{"compound": "hafnium iridium silicide (Hf2IrSi2)", "space_group": "Immm", "system": "(100) face, t_film = 7.5 Å", "method": "PET-MAD-S 1.6 (machine-learned potential)", "surface energy [J/m2]": 2.6}
{"compound": "sodium indium selenide (NaInSe2)", "space_group": "R-3m", "system": "(11-20) face, t_film = 9.9 Å", "method": "DFT-PBEsol", "surface energy [J/m2]": 0.5}
{"compound": "yttrium indium carbide (Y6In2C)", "space_group": "Fm-3m", "system": "(111) face, t_film = 5.6 Å", "method": "r2SCAN+D3(BJ)-ATM+SOC", "density of states within about 0.2 eV of the Fermi level [states/eV per atom]": 1.262}
{"compound": "Mg-Hf-Zn compound MgHfZn2", "space_group": "Fm-3m", "system": "(110) face, t_film = 9.1 Å", "method": "SOGGA", "remark": "doubtful", "density of states within about 0.2 eV of the Fermi level [states/eV per atom]": 0.618}
{"compound": "demicheleite-(Cl) (BiSCl)", "space_group": "Pnma", "system": "Sb incorporated on the S sublattice (Sb_S), x_Sb = 12.5%", "method": "rev-vdW-DF2", "remark": "doubtful: it relaxed to a cell whose proportions differ from the given one's by over 8%", "net spin moment of the cell [μB]": 0.998, "largest spin moment on one atom [μB]": 0.168}
{"compound": "YScN2", "space_group": "Cmmm", "system": "C substituting for N (site 4 of 4), 1 in 24", "method": "r2SCAN+rVV10", "substitution energy [eV]": 4.3}
{"compound": "yttrium molybdenum oxide (Y3MoO6)", "space_group": "R-3", "method": "DFT-HSE06", "bulk modulus [GPa]": 162}
{"compound": "SnSb2Te4", "space_group": "R-3m", "system": "Na incorporated on the Sb sublattice (Na_Sb), 1 in every 8 substituted", "method": "DFT (LDA)", "remark": "doubtful: it includes the strain energy of another functional's geometry", "substitution energy [eV]": -0.9}
{"compound": "SrAg2SiSSe3", "space_group": "P1", "system": "neutral Se vacancy defect (Vac_Se) (site 1 of 3), 32-atom supercell, referenced to the pure elements", "method": "DFT-PBEsol", "formation energy [eV]": 1.7}
{"compound": "scheelite-type LuVO4", "system": "Bi incorporated on the Lu sublattice (Bi_Lu), 1 in every 8 substituted", "method": "DFT-HSE06", "substitution energy [eV]": 6.8}
{"compound": "Ag2SnSb", "space_group": "P21/m", "system": "neutral Sn-on-Ag antisite (site 2 of 2), 32-atom cell, from the pure elements", "method": "DFT (LDA)", "remark": "doubtful: it includes the strain energy of another functional's geometry", "formation energy [eV]": -0.1}
{"compound": "Sr2MnO3Cl(100) slab", "space_group": "P4/nmm", "system": "t_film = 7.7 Å", "method": "r2SCAN+rVV10", "magnetic moment [μB/atom]": 0.6}
{"compound": "Y5Ru4Ni", "space_group": "P4/mmm", "system": "(110) surface, 9.5 Å film", "method": "r2SCAN+rVV10", "remark": "doubtful", "density of states within about 0.2 eV of the Fermi level [states/eV per atom]": 0.879}
{"compound": "Zr3PdAu2Zn3", "space_group": "P-62m", "method": "MACE-MPA-0 (machine-learned potential)", "shear modulus (Hill average) [GPa]": 34.82, "Young's modulus (Hill average) [GPa]": 95.05, "elastic constant C11 [GPa]": 185.6, "elastic constant C12 [GPa]": 94.33, "elastic constant C13 [GPa]": 108.2, "elastic constant C33 [GPa]": 112.2}
{"compound": "TiTaCN", "space_group": "R3m", "method": "SevenNet-l3i5 (machine-learned potential)", "formation energy [eV/atom]": -1.1}
{"compound": "strontium scandium copper telluride (SrScCuTe3)", "space_group": "Cmcm", "method": "PET-OMAD-S (machine-learned potential)", "volume [Å³/atom]": 27}
{"compound": "Ga7PAs2Sb4", "space_group": "Imm2", "system": "neutral Ga vacancy defect (Vac_Ga) (site 6 of 7), calculated in a cell of 28 atoms", "method": "DFT-r2SCAN", "mean outward shift of the defect site's first shell of neighbours [Å]": -0.090, "largest shift of a host atom [Å]": 0.177}
{"compound": "Ti2Al3", "space_group": "P4/m", "system": "(110) surface, 4.4 Å film", "method": "HSEsol", "work function [eV]": 3.8}
{"compound": "Ti-Bi compound Ti3Bi", "space_group": "I4/mcm", "system": "(101) face, t_film = 11.8 Å", "method": "DFT-r2SCAN", "density of states within about 0.2 eV of the Fermi level [states/eV per atom]": 0.979}
{"compound": "Mg2ZnS2Se(110) slab", "space_group": "Cmc21", "system": "t_film = 12.0 Å", "method": "DFT-HSE06", "theoretical smallest direct gap [eV]": 3.955}
{"compound": "TaNbMoMn", "space_group": "P4mm", "system": "(110) surface, 13.2 Å film", "method": "MS0", "remark": "doubtful: the cells may be in different spin or electronic states, so their differences needn't come from the stated change", "density of states within about 0.2 eV of the Fermi level [states/eV per atom]": 0.817}
{"compound": "scandium iridium oxide (Sc2IrO6)", "space_group": "P42/mnm", "system": "(001) face, t_film = 14.0 Å", "method": "DFT-PBEsol", "surface energy [J/m2]": 1.5}
{"compound": "Au-Cu-In compound AuCu2In4", "system": "slab cut parallel to the (100) plane, thickness ≈ 11 Å, indices referred to the ordered cell, Sn substituted for the outermost In", "method": "optB88-vdW", "density of states within about 0.2 eV of the Fermi level [states/eV per atom]": 0.420}
{"compound": "WMoSSe3", "space_group": "Pmc21", "method": "DFT-r2SCAN", "theoretical band gap [eV]": 1.1}
{"compound": "LiSi2As3", "space_group": "Imm2", "method": "DFT-r2SCAN", "shear modulus (Hill average) [GPa]": 31.59, "Young's modulus (Hill average) [GPa]": 80.05, "Poisson's ratio (Hill average)": 0.267, "longitudinal speed of sound in a polycrystal [km/s]": 5.180, "transverse speed of sound in a polycrystal [km/s]": 2.920, "elastic Debye temperature [K]": 347.8}
{"compound": "Sc-Cu-Sn compound ScCu8Sn3", "space_group": "P3m1", "system": "neutral Cu vacancy defect (Vac_Cu) (site 3 of 4), 36-atom supercell, referenced to the pure elements", "method": "DFT-PBEsol", "formation energy [eV]": 0.8}
{"compound": "C15 LaAl2", "system": "Ge incorporated on the Al sublattice (Ge_Al), 1 in every 16 substituted", "method": "DFT-r2SCAN", "lattice constant a [Å]": 8.126, "mean distance from the doped site to its 6 nearest neighbours [Å]": 2.937, "change in volume per atom [%]": -0.222}
{"compound": "Pt3Si", "space_group": "Pnma", "system": "Sn substituting for Si, 1 in 8", "method": "r2SCAN+rVV10+SOC", "remark": "doubtful: it includes the strain energy of another functional's geometry", "substitution energy [eV]": 1.4}
{"compound": "La2PtNiZn4", "space_group": "Amm2", "method": "mBEEF", "density of states within about 0.4 eV of the Fermi level [states/eV per atom]": 0.453}
{"compound": "AgNCO", "space_group": "P21/m", "system": "Se incorporated on the Ag sublattice (Se_Ag), 1 in every 8 substituted", "method": "DFT (LDA)", "net spin moment of the cell [μB]": 0.999, "largest spin moment on one atom [μB]": 0.331}
{"compound": "samarium bismuth oxide (Sm2BiO2)", "space_group": "I4/mmm", "system": "(101) face, t_film = 11.3 Å", "method": "DFT-PBEsol", "spin polarisation near the Fermi level [%]": 95.97, "largest spin moment on one atom [μB]": 5.077}
{"compound": "Sc3Pd2Ni", "space_group": "P4/mmm", "method": "DFT-r2SCAN", "lattice constant a [Å]": 3.220, "lattice constant c [Å]": 9.900}